DFT results

Ag₂SiO₃ (silver metasilicate) in P2₁2₁2₁ was studied in r²SCAN, where its formation energy equals -1.6 eV/atom.